compound, system, theory, remark, "isotropic hyperfine coupling constant A_iso of the 91Zr nucleus with the most spin density, charge state -1 [MHz]"
an O vacancy near the interface of orthorhombic Hf0.5Zr0.5O2(100) on amorphous Al2O3, "3.3 Å into the orthorhombic Hf0.5Zr0.5O2 from interface 1, at a site bonded to 1 Hf + 2 Zr", HSE06, one site in one model; this method missed its lab check, 16.9